Simulation summary

Crystal  Space group  Functional  Result
Rb2P2S6  Immm, No. 71  r2SCAN+rVV10 shifted to the HSE06 gap  long-wavelength index of refraction 2.07; electronic dielectric constant 4.29; 589 nm refractive index 2.16; static electronic birefringence 0.199; Δn at 589 nm 0.244; reciprocal dispersive power 14
Ba3TeSe2  P-3m1, No. 164  r2SCAN+rVV10 shifted to the HSE06 gap  long-wavelength index of refraction 2.25; electronic dielectric constant 5.05; 589 nm refractive index 2.41; static electronic birefringence 0.005; Δn at 589 nm 0.001; absorption threshold for vertical transitions at α = 1 μm⁻¹ 2.75 eV
Rb3La2CeS6  C2/m, No. 12  r2SCAN+rVV10 shifted to the HSE06 gap  long-wavelength index of refraction 1.98; electronic dielectric constant 3.91; 589 nm refractive index 2.03; static electronic birefringence 0.086; Δn at 589 nm 0.098; reciprocal dispersive power 26
C22H20B2F8N4  P-1  r2SCAN+rVV10 shifted to the HSE06 gap  long-wavelength index of refraction 1.76; electronic dielectric constant 3.10; 589 nm refractive index 1.83; static electronic birefringence 0.506; Δn at 589 nm 0.628; reciprocal dispersive power 13
C10H12O4  P2_1/c, No. 14  r2SCAN+rVV10 shifted to the HSE06 gap  long-wavelength index of refraction 1.61; electronic dielectric constant 2.60; 589 nm refractive index 1.63; static electronic birefringence 0.163; Δn at 589 nm 0.172; reciprocal dispersive power 67
CsLiPb2Cl6  P1, No. 1  r2SCAN shifted to the HSE06 gap + SOC  long-wavelength index of refraction 1.95; electronic dielectric constant 3.79; 589 nm refractive index 2.04; static electronic birefringence 0.108; Δn at 589 nm 0.150; reciprocal dispersive power 11
Rb6AtCl5  C2/m  r2SCAN+rVV10 shifted to the HSE06 gap  long-wavelength index of refraction 1.60; electronic dielectric constant 2.56; 589 nm refractive index 1.62; static electronic birefringence 0.002; Δn at 589 nm 0.002; reciprocal dispersive power 37
NaBaFeH6  F-43m  r2SCAN shifted to the HSE06 gap  long-wavelength index of refraction 1.80; electronic dielectric constant 3.26; 589 nm refractive index 1.84; reciprocal dispersive power 30; absorption threshold for vertical transitions at α = 1 μm⁻¹ 3.42 eV; calculated offset of the absorption onset above the band gap 0.29 eV